Formula & Symmetry & System & Theory & Result \\
\hline
Ag3In3Bi2 & Pm & - & DFT (LDA) & density of states N(E) averaged over approximately EF ± 0.2 eV 0.389 states/eV per atom \\
VMo2GeSi5 & I4mm & - & DFT (PBEsol) & density of states N(E) averaged over approximately EF ± 0.2 eV 0.276 states/eV per atom \\
B2 HfPt & - & - & DFT (PBEsol) & density of states N(E) averaged over approximately EF ± 0.2 eV 0.788 states/eV per atom; ⟨vF⟩ 6.240 10⁵ m/s; G_VRH 33.13 GPa; Hill-averaged Young's modulus 94.16 GPa; c11 221.6 GPa; c12 186.6 GPa \\
ordered RuCl2.5Br0.5 & Amm2 & - & rev-vdW-DF2 & density of states N(E) averaged over approximately EF ± 0.2 eV 0.741 states/eV per atom \\
NbZrN2 & P-6m2 & - & DFT (PBE) & density of states N(E) averaged over approximately EF ± 0.2 eV 0.424 states/eV per atom; ⟨vF⟩ 3.465 10⁵ m/s \\
ordered Hf0.6Zr0.4N & C2/m & uniaxial [100] strain of -3% & DFT (r2SCAN) & density of states N(E) averaged over approximately EF ± 0.2 eV 0.303 states/eV per atom; strain-induced change in total energy 11.59 meV per atom; σ_uniaxial (tensile > 0) -10.73 GPa \\
GaAlO3 & Pm-3m & - & revTPSS & density of states N(E) averaged over approximately EF ± 0.2 eV 0.385 states/eV per atom \\
Pb5C3Ge2 & P3m1 & - & DFT (LDA) & density of states N(E) averaged over approximately EF ± 0.2 eV 0.276 states/eV per atom \\